Calculated properties

DFT-PBEsol predicts that ordered Ta₀.₅Nb₀.₅C (P4/mmm) (remark: doubtful: it includes the strain energy of another functional's geometry) has an energy of mixing from TaC and NbC in the Fm-3m structure of -3.128 meV/atom.